Formula  Case  Functional  Remark  Energy of molecular adsorption, with negative values meaning bound [eV]
clean (110) facet of Mo  MoO2Cl2 adsorbed on a full inhibitor layer of benzotriazole (bound by benzotriazole → C6H5N3*; 2.0 per nm²), less one molecule per cell,, supercell area of 1.54 nm²  optB88-vdW//r2SCAN+rVV10  not checked against measurements  -4.47
clean TiN(100) surface  bis(cyclopentadienyl)dihydridomolybdenum adsorbed on a full inhibitor layer of aniline (bound by aniline → C6H6N* + ½ H2; 4.5 per nm²), less one molecule per cell,, supercell area of 1.78 nm²  optB88-vdW//r2SCAN+rVV10  not checked against measurements  -0.71
hydroxylated monoclinic ZrO2(-111), with 4.5 bridging OH per nm²  tetrakis(dimethylamido)hafnium adsorbed on a full inhibitor layer of (dimethylamino)trimethylsilane (bound by SiMe3(NMe2) + H* → SiC3H9* + C2H7N; 3.0 per nm²), 1.33 nm² cell  optB88-vdW//r2SCAN+rVV10  not checked against measurements  -0.92
a-SiO2 with a surface OH coverage of 4.1 per nm²  tetraisopropoxohafnium adsorbed on a full inhibitor layer of bis(dimethylamino)dimethylsilane (bound by SiMe2(NMe2)2 + H* → SiC4H12N* + C2H7N; 2.1 per nm²), supercell area of 1.45 nm²  ωB97M-V//r2SCAN+rVV10  not checked against measurements; one patch of a glass that a learned potential made; the slab has a lower form  -1.25
clean (111) facet of Cu  tetrakis(dimethylamido)zirconium adsorbed, supercell area of 0.88 nm²  RPBE//r2SCAN+rVV10  not checked against measurements; crowded by its periodic images  1.54
a-Si3N4 with 4.3 NH2/nm² and 4.3 NH/nm²  tetrakis(ethylmethylamido)hafnium adsorbed on a full inhibitor layer of acetic acid (bound by AcOH + NH2* → C2H3O2* + NH3; 4.3 per nm²), supercell area of 1.16 nm²  HSE06-D3(BJ)//r2SCAN+rVV10  not checked against measurements; crowded by its periodic images; one patch of a glass that a learned potential made; the slab has a lower form  -0.99
amorphous HfO2 with 6.7 OH per nm²  (cyclopentadienyl)tris(dimethylamido)hafnium adsorbed on a full inhibitor layer of ethanethiol (bound by EtSH + OH* → C2H5S* + H2O; 3.3 per nm²), less one molecule per cell,, 1.19 nm² cell  rev-vdW-DF2//r2SCAN+rVV10  not checked against measurements; one patch of a glass that a learned potential made  -1.08
clean (110) facet of W  HfCl4 adsorbed on a full inhibitor layer of butanethiol (bound by BuSH → C4H9* + S* + ½ H2; 2.7 per nm²), supercell area of 1.48 nm²  optB88-vdW//r2SCAN+rVV10  not checked against measurements  -0.72
bare noncrystalline Al2O3  RuO4 adsorbed, supercell area of 1.11 nm²  r2SCAN+rVV10  one patch of a glass that a learned potential made  -1.64
clean (0001) facet of Ru  HfCl4 adsorbed on a full inhibitor layer of methanethiol (bound by MeSH → CH3S* + ½ H2; 6.3 per nm²), less one molecule per cell,, supercell area of 1.57 nm²  r2SCAN+rVV10  not checked against measurements  -1.91
clean (0001) facet of Co  tricarbonyl(trimethylenemethane)ruthenium adsorbed on a full inhibitor layer of ethanol (bound by EtOH → C2H5O* + ½ H2; 5.4 per nm²), supercell area of 1.47 nm²  r2SCAN+rVV10  not checked against measurements  -0.39
AlN(0001) fully covered by NH2 and NH3 in a 3:1 ratio, one per top Al site  bis(cyclopentadienyl)ruthenium adsorbed, supercell area of 1.00 nm²  ωB97M-V//r2SCAN+rVV10  not checked against measurements; the polar slab has an unscreened field  -0.65